Calculated properties

At the BSE on r²SCAN level, beta-KrF2 (space group P4_2/mnm, no. 136) shows a linear dichroism of the F K edge of 4.98 Mb and a depth of the F K edge's first peak under the conduction band by the Bethe-Salpeter equation of 5.9 eV.

According to r²SCAN with independent particles and HSE06's gap, at long wavelengths, orthorhombic Hg2CdTe3 (space group Imm2, no. 44) has a long-wave birefringence by independent particles of 0.028 and a long-wave refractive index by independent particles of 3.23.

At the r²SCAN with independent particles and HSE06's gap, at 589 nm level, monoclinic Ag2Al2TeSe3 (space group C2, no. 5) shows a birefringence at 589 nm, if that lies below the direct gap of 0.067 and a refractive index at 589 nm, if that lies below the direct gap of 2.72.

At the HSE06 hybrid DFT level, triclinic Gd3AuO6 (space group P-1, no. 2) shows a calculated least direct gap of 3.53 eV.